Q: What does DFT-r2SCAN give for an O atom (bonded to 2 In and 2 Zn; 2.78 Å from the defect) at an O vacancy (charge 0; the missing O was bonded to 1 In and 3 Zn; nearest metals Zn at 1.6 Å, In at 1.6 Å, Zn at 2.3 Å, Zn at 3.0 Å and Zn at 3.1 Å) in low-density non-crystalline InGaZnO$_4$ (mass density 4.75 g/cm³) (remark: such values missed their lab check; a learned potential made the glass; includes a lasting rearrangement of the glass)?
A: The ¹⁷O quadrupolar coupling constant C_Q is 2.32 MHz and the quadrupolar asymmetry parameter η$_Q$ is 0.64.